Calculated properties

At the PET-OMat-S (machine-learned potential) level, HfRuN2 (hafnium ruthenium nitride) (space group P3m1, no. 156) shows a lowest Γ-point phonon frequency excluding acoustic modes (imaginary reported as negative) of -90.57 cm-1. According to GFN1-xTB (tight binding), Mo3SnS8 (space group Pmm2) (remark: doubtful: it relaxed to a cell whose proportions differ from the given one's by over 8%) has a lowest Γ-point phonon frequency excluding acoustic modes (imaginary reported as negative) of 20.24 cm-1. At the PBE level, InAlPAs (space group R3m, no. 160) (+2.25% shear strain between [1-100] and [0001]) shows a lowest Γ-point phonon frequency excluding acoustic modes (imaginary reported as negative) of 69.21 cm-1. According to LDA, ZrSe2 (zirconium selenide) (space group P-3m1, no. 164) (on the lattice of PtSe2) has a lowest Γ-point phonon frequency excluding acoustic modes (imaginary reported as negative) of 189.3 cm-1. At the rigid-ion Morse (force field) level, BaSrZr2O6 (barium strontium zirconium oxide) (space group Pmm2, no. 25) (remark: doubtful) shows a lowest Γ-point phonon frequency excluding acoustic modes (imaginary reported as negative) of 75.81 cm-1. At the PET-MAD-S 1.6 (machine-learned potential) level, TiRu2Ag (space group P4/mmm) shows a lowest Γ-point phonon frequency excluding acoustic modes (imaginary reported as negative) of 114.3 cm-1. According to PBE, BaAg2ZrTe4 (space group Cmm2) (+3% uniaxial strain along [100], other dimensions held) has a lowest Γ-point phonon frequency excluding acoustic modes (imaginary reported as negative) of 21.59 cm-1. According to r2SCAN, YSc2InN4 (yttrium scandium indium nitride) (space group R3m, no. 160) has a lowest Γ-point phonon frequency excluding acoustic modes (imaginary reported as negative) of 101.5 cm-1, an orientationally averaged electronic relative permittivity εr,∞ of 8.563 and a directionally averaged long-wavelength refractive index of 2.926.